First-principles data

According to PBEsol, trigonal Ta3W2CN4 in P3m1, #156 has an electronic density of states near the Fermi level (within about 0.2 eV) of 0.232 states/eV per atom, a shear modulus (VRH average) of 238.1 GPa, a Hill-averaged Young's modulus of 589.8 GPa, an elastic stiffness c11 of 677.9 GPa, an elastic stiffness c12 of 202.2 GPa and an elastic stiffness c13 of 203.3 GPa.

At the WC level, tetragonal V4Mo3Rh in P4/mmm, #123 shows an electronic density of states near the Fermi level (within about 0.2 eV) of 0.902 states/eV per atom.

At the optB88-vdW level, tetragonal CuTi4Al5 in P4/mmm, #123 ([001], [110] shear strain component = +1.5%) shows an electronic density of states near the Fermi level (within about 0.2 eV) of 0.735 states/eV per atom.

According to HSE06, Cu2NiSn in P4/mmm (-4.5% uniaxial strain along [110]) has an electronic density of states near the Fermi level (within about 0.2 eV) of 0.284 states/eV per atom, an average vF of 10.18 10⁵ m/s, a strain energy Es of 19.85 meV/atom and a σ_uniaxial (tensile > 0) of -10.94 GPa.

According to MS-B86bl, tetragonal Hf3FeRh2 in P4/mmm, #123 (+2.4% isotropic strain within the (001) plane) has an electronic density of states near the Fermi level (within about 0.2 eV) of 0.681 states/eV per atom, a near-EF spin polarization of 24.27 % and a maximum local spin moment of 1.283 μB.

At the HSE06 level, hexagonal LuFeSi in P-62m, #189 (remark: doubtful: the cell isn't fully relaxed) shows an electronic density of states near the Fermi level (within about 0.2 eV) of 0.253 states/eV per atom, a near-EF spin polarization of -32.98 %, a maximum local spin moment of 3.133 μB and a relative energy vs. the Pnma polymorph of -413.5 meV/atom.

At the rVV10 level, cubic WCu7 in Fm-3m, #225 (lattice parameters set to WCo7 values) shows an electronic density of states near the Fermi level (within about 0.2 eV) of 0.978 states/eV per atom and a maximum local spin moment of 0.000 μB.

According to HSE06, Sr2RhCdN in P4/mmm has an electronic density of states near the Fermi level (within about 0.2 eV) of 0.255 states/eV per atom.

According to r2SCAN+D3(BJ), orthorhombic HNiS2 in Pmn2_1, #31 (lattice parameters set to HRhS2 values) has an electronic density of states near the Fermi level (within about 0.2 eV) of 0.359 states/eV per atom.

According to LDA, TiPt2Al in P4/mmm has an electronic density of states near the Fermi level (within about 0.2 eV) of 0.749 states/eV per atom and an average vF of 3.511 10⁵ m/s.

According to LDA+U, orthorhombic MnBr2Cl in Ama2, #40 has an electronic density of states near the Fermi level (within about 0.2 eV) of 0.795 states/eV per atom, a near-EF spin polarization of 98.75 % and a maximum local spin moment of 4.162 μB.

At the PBEsol level, trigonal Pt2ZnPb2 in P-3m1, #164 shows an electronic density of states near the Fermi level (within about 0.2 eV) of 0.421 states/eV per atom.

At the LAK level, orthorhombic iridium monosilicide (IrSi) in Pmmn, #59 shows an electronic density of states near the Fermi level (within about 0.2 eV) of 0.391 states/eV per atom and an average vF of 5.780 10⁵ m/s.

At the WC level, trigonal Zr2Au4Cd3 in P-3m1, #164 shows an electronic density of states near the Fermi level (within about 0.2 eV) of 0.445 states/eV per atom.

According to PBEsol, AuInTeSe in P4mm has an electronic density of states near the Fermi level (within about 0.2 eV) of 0.420 states/eV per atom.

According to BEEF-vdW, monoclinic AuCuZn4 in C2/m, #12 has an electronic density of states near the Fermi level (within about 0.2 eV) of 0.239 states/eV per atom.

At the optPBE-vdW level, tetragonal MoZn in I4/mmm, #139 ((100) plane strained biaxially by +2%, remaining dimensions unchanged) shows an electronic density of states near the Fermi level (within about 0.2 eV) of 0.410 states/eV per atom.

According to vdW-DF3-opt1, hexagonal niobium monotelluride (NbTe) in P6_3/mmc, #194 has an electronic density of states near the Fermi level (within about 0.2 eV) of 0.718 states/eV per atom and an average vF of 4.477 10⁵ m/s.

According to PBEsol+SOC, BaYCu2Ga2 in P-3m1 (+2.4% uniaxial strain along [1-100]) has an electronic density of states near the Fermi level (within about 0.2 eV) of 0.688 states/eV per atom.

At the r2SCAN level, tetragonal Pd2Ge in P4/nmm, #129 (-2.4% isotropic strain within the (001) plane) shows an electronic density of states near the Fermi level (within about 0.2 eV) of 0.165 states/eV per atom, a strain energy Es of 14.75 meV/atom and an average in-plane stress (σxx + σyy)/2 (tensile > 0) of -6.628 GPa.

At the vdW-DF-cx level, tetragonal W3Si2 in P4/mbm, #127 (-2% isotropic strain within the (001) plane) shows an electronic density of states near the Fermi level (within about 0.2 eV) of 0.527 states/eV per atom.

At the PBEsol level, Ba2NiI in P21/m shows an electronic density of states near the Fermi level (within about 0.2 eV) of 0.912 states/eV per atom.

At the BLYP level, tetragonal Sr2Ti2Sb2OF2 in I4/mmm, #139 shows an electronic density of states near the Fermi level (within about 0.2 eV) of 0.431 states/eV per atom.

At the PBEsol level, rhombohedral CdZn3Se2Te2 in R3m, #160 shows an electronic density of states near the Fermi level (within about 0.2 eV) of 0.335 states/eV per atom.